Simulation summary

With DFT (r2SCAN), we obtain for Ca2Pt3CuAs4 [P-4m2] a reflectance trough wavelength of 490 nm and a reflectivity at the dip wavelength of 32 %.